Simulation summary

According to hybrid DFT (HSE06), MnF2·2H2O (space group C2/m) has a theoretical direct gap Eg^dir of 5.24 eV. According to DFT (r2SCAN), Zn₂PtCaGe (space group Imm2) has a product of resistivity and electron mean free path along the least favourable axis of 13.5 ×10⁻¹⁶ Ω m². According to DFT (r2SCAN), Ag2AlS3 (space group Imm2) has an imaginary part of the dielectric constant due to interband transitions at 0.5 eV of 14, an imaginary part of the dielectric constant due to interband transitions at 0.75 eV of 25, an imaginary part of the dielectric constant due to interband transitions at 1 eV of 7.3, an imaginary part of the dielectric constant due to interband transitions at 1.25 eV of 3.8, an imaginary part of the dielectric constant due to interband transitions at 1.5 eV of 0.76 and an imaginary part of the dielectric constant due to interband transitions at 2 eV of 0.72. At the r2SCAN+U level, Mn₁₁FeP₁₂O₄₈ (space group Pm) shows a m*_DOS (electrons) of 2.8 m₀, a conduction band effective density of states Nc at 300 K of 1.2e+20 cm^-3, a splitting between the lowest CB and the next like-spin CB of 0.05 eV, an exchange splitting between the conduction band minima of the two spin channels of 0.12 eV, a hole effective mass mh* of 1.7 m₀ and a mh* (DOS) of 2.5 m₀. According to r2SCAN+rVV10, Sc₂Te₃ (space group P2₁/m) has a Sc–Te nearest-neighbor distance of 2.83 Å. At the DFT (r2SCAN) level, Cu₃Ni₁₂Mn (space group P4/mmm) shows a volume of 10.8 Å^3/atom. At the DFT (r2SCAN) level, ZnAu₁₀Mg₆ (space group P3̄1m) shows an enthalpy of formation of -0.42 eV/atom. According to r2SCAN+U, MnZn₂K₃F₉ (space group P4/mmm) has an avg. Bader vol. (K) of 18.1 Å^3, an avg. Bader vol. (Zn) of 8.4 Å^3, an avg. Bader vol. (Mn) of 9.3 Å^3 and an avg. Bader vol. (F) of 14.0 Å^3.